Simulation summary

| crystal | symmetry | system | method | remark | result |
|---|---|---|---|---|---|
| Ti3In | I4/mmm | - | DFT-r2SCAN | - | density of states within about 0.2 eV of the Fermi level 0.799 states/eV per atom; mean Fermi velocity 2.712 10⁵ m/s |
| SrAg5 | P6/mmm | -3% biaxial strain in the (11-20) plane | DFT-HSE06 | without LO-TO splitting | highest zone-center phonon frequency 190 cm⁻¹ |